1. In3PS3 [Cm]: r2SCAN+SOC calculated smallest direct gap 1.029 eV
2. Rb4Ta3NbO12 [Im-3m]: HSE06 hybrid DFT calculated smallest direct gap 3.258 eV
3. CsMgSbBr6 [P312]: HSE06 hybrid DFT calculated smallest direct gap 3.878 eV
4. Hf$_3$SnO$_8$ [P-43m]: DD-r2SCANH calculated smallest direct gap 6.508 eV
5. AgHg$_2$InSe$_4$ [I-42m], -2% biaxial strain parallel to (001): HSE06 hybrid DFT calculated smallest direct gap 0.401 eV, energy relative to the unstrained cell 3.806 meV/atom, mean in-plane stress, positive in tension -1.052 GPa
6. RbMgTlF$_4$ [I4mm]: PBE0+SOC calculated smallest direct gap 5.790 eV
7. In$_2$Sc$_3$N$_5$ [C2/m]: HSE06 hybrid DFT calculated smallest direct gap 2.496 eV
8. Al5P2As3 [Imm2], on the lattice of Ga5P2As3: DFT (PBEsol) calculated smallest direct gap 1.304 eV
9. ScBiSbInO$_6$ [R3], pressurized to 2 GPa: HSE06 hybrid DFT calculated smallest direct gap 4.329 eV
10. RbNaPH [P3m1]: DD-r2SCANH calculated smallest direct gap 2.731 eV
11. LuSc$_3$In$_2$N$_6$ [P3m1]: HSE06 hybrid DFT calculated smallest direct gap 2.075 eV, hole mass (harmonic mean over directions) 0.395 m_e
12. calcite CaCO$_3$ [R-3c], pressurized to 4 GPa: HSE06 hybrid DFT calculated smallest direct gap 7.364 eV
13. CdMg$_3$O$_4$ [P-4m2]: r2SCAN meta-GGA calculated smallest direct gap 2.255 eV
14. ZrTi2S3Se3 [P3m1], on the lattice of ZrSn2S3Se3: HSE06+D3(BJ) calculated smallest direct gap 0.783 eV
15. Ca$_2$NI [P6$_3$/mmc], +2% biaxial strain parallel to (10-10): B3LYP calculated smallest direct gap 3.765 eV
16. NaLaSn$_2$O$_6$ [R3]: HSE06 hybrid DFT calculated smallest direct gap 4.083 eV, hole mass (harmonic mean over directions) 1.598 m_e